Calculated properties

Crystal	Space group	Method	Maximum atom-resolved spin moment [Bohr magnetons]
rhombohedral B6Mn2Ti	R-3m, #166	HSEsol	3.265